Calculated properties

We ran r²SCAN with a full core hole on an O atom (of a hydroxyl; neighbours Zn at 2.04 Å (which has 5 O), Ga at 2.17 Å (6 O), In at 2.32 Å (6 O); H at 0.986 Å; 0.99 Å from the defect) at interstitial H (charge +1; as a hydroxyl; nearest metals Zn at 2.2 Å, In at 2.6 Å, Ga at 2.7 Å, In at 2.8 Å and Ga at 2.9 Å) in amorphous InGaZnO₄ (1 eV broadening, energy scale calibrated to ZnO's measured peak) (remark: not checked against measurements; a learned potential made the glass) and found that its O K-edge XAS peak cross-section (1st of 2 peaks) is 1.39 Mb and its oxygen K-edge photoabsorption cross section at peak 2 of 2 is 1.21 Mb.